bare Si(100), with buckled dimers (p(2×2)), one impact of a neutral 50 eV Ar atom, incident along the normal, aimed at a point 0.1 Å from the middle of the widest gap between the top atoms, on a line that passes 2.00 Å from Si 1.4 Å below the top and 0.10 Å from Si 2.7 Å below the top, slab at 0 K, at the moment of the greatest force on the projectile by DFT-r2SCAN (remark: not checked against measurements; one trajectory, not a mean) => potential energy (relative to the slab at rest and the projectile far away) 24.20 eV
clean W(100), one impact of a neutral 8 eV He atom, incident along the normal, on a line that passes 1.86 Å from W at the top and 1.91 Å from W at the top, slab at 0 K, at the moment of the greatest force on the projectile by RPBE on r2SCAN geometries (remark: not checked against measurements; one trajectory, not a mean) => potential energy (relative to the slab at rest and the projectile far away) 7.03 eV